First-principles data

Within HSE, ordered K₀.₅Na₀.₅BO₂ [C2] is found to have a net magnetic moment μ of 0.00 Bohr magnetons per atom.

Within r2SCAN+rVV10, Ba₂IrNbO₆ [Fm3̄m] is found to have a net magnetic moment μ of 0.00 Bohr magnetons per atom.

AgCaFTe [P4/nmm] was studied in r2SCAN+rVV10, where its net magnetic moment μ equals 0.00 Bohr magnetons per atom.

Within r2SCAN+rVV10, As₂BK₂Li [Pmmn] is found to have a net magnetic moment μ of 0.00 Bohr magnetons per atom.

Bi₂Se₅Sn₂ [C2/m] was studied in r2SCAN+rVV10, where its net magnetic moment μ equals 0.00 Bohr magnetons per atom.

AlLi₅S₄ [P2₁/m] was studied in HSE, where its net magnetic moment μ equals 0.00 Bohr magnetons per atom.

Cs₂F₄MoO₂ [Imm2] was studied in r²SCAN, where its net magnetic moment μ equals 0.00 Bohr magnetons per atom.

FeLaN₂ [I4̄2d] was studied in r²SCAN, where its net magnetic moment μ equals 0.00 Bohr magnetons per atom.

Within r²SCAN, PtSbSr [P6̄m2] is found to have a net magnetic moment μ of 0.00 Bohr magnetons per atom.

Within GGA-PBE, Au₄BaCa₂ [Immm] is found to have a net magnetic moment μ of 0.00 Bohr magnetons per atom.

pirquitasite (silver zinc tin sulfide) [I4̄] was studied in r2SCAN+rVV10, where its net magnetic moment μ equals 0.00 Bohr magnetons per atom.

NaScIn2F6 [Fm-3m] was studied in r2SCAN+rVV10, where its net magnetic moment μ equals 0.00 Bohr magnetons per atom.

Within r2SCANh, NaNbMoO6 [R3] is found to have a net magnetic moment μ of 0.00 Bohr magnetons per atom.

Within r²SCAN, BaPbZn [P6₃/mmc] is found to have a net magnetic moment μ of 0.00 Bohr magnetons per atom.

Within HSE, AsCa₂O₆Sc [R3̄] is found to have a net magnetic moment μ of 0.00 Bohr magnetons per atom.

Within r²SCAN, Li₄Mg₂Pd₃Si₃ [P3m1] is found to have a net magnetic moment μ of 0.00 Bohr magnetons per atom.

Within r²SCAN, Al₂IrPt₄Si [Pbam] is found to have a net magnetic moment μ of 0.00 Bohr magnetons per atom.

SrTiTa2S6 [P-31m] was studied in r²SCAN, where its net magnetic moment μ equals 0.00 Bohr magnetons per atom.

Th₃N₄ (thorium(IV) nitride) [R3̄m] was studied in r²SCAN, where its net magnetic moment μ equals 0.00 Bohr magnetons per atom.

Within r2SCAN+rVV10, AlO₃Sn [P3̄1m] is found to have a net magnetic moment μ of 0.00 Bohr magnetons per atom.

Within LDA, PdZn₂ [Pnma] is found to have a net magnetic moment μ of 0.00 Bohr magnetons per atom.

F₄K₂OTe [Cmcm] was studied in r²SCAN, where its net magnetic moment μ equals 0.00 Bohr magnetons per atom.

Within r2SCAN+rVV10, AlBaFGe [P3m1] is found to have a net magnetic moment μ of 0.00 Bohr magnetons per atom.

Within r2SCAN+rVV10, Na3In4Te8 [P422] is found to have a net magnetic moment μ of 0.00 Bohr magnetons per atom.